First-principles data

Bi2Pb2AsPO10 (P1) | r2SCAN+rVV10 | hole effective mass (harmonic mean over directions): 2.412 mₑ | ΔH_mix relative to PbBiPO5 (P-1) and PbBiAsO5 (P-1): 3.405 meV atom⁻¹
PtIr5Sc6 (Cmmm), (010) slab, 19.9 Å thick | HISS | calculated VBM–CBM gap: 0.0 eV
InBiSe3 (Pnma), (010) slab, 4.1 Å thick | hybrid DFT (HSE06) | surface energy σ: 0.1 J m⁻²
Zn3BeS2Se2 (R3m) | r2SCAN+D3(BJ)-ATM | E_f: -0.9 eV atom⁻¹